First-principles data

Mn3V(PO4)4 (Pm); HSE06; calculated band gap: 1.70 eV
ordered Mg0.4Hg0.2Zn0.4Se (I-4m2, no. 119); HSE06; calculated band gap: 1.92 eV
CsUWO6 (Imma); HSE06; calculated band gap: 2.49 eV
Ba2Bi2CuF14Mg (C2/c, no. 15); HSE06; calculated band gap: 4.77 eV
Cl4Cs2Hg (Pnma, no. 62); HSE06; calculated band gap: 4.23 eV
Al3EuGdO7 (P21, no. 4); HSE06; calculated band gap: 2.00 eV
Ce3O7Ti (Cmcm, no. 63); HSE06; calculated band gap: 0.40 eV
B4Fe4Y (P42/n, no. 86); r2SCAN; calculated band gap: 0.00 eV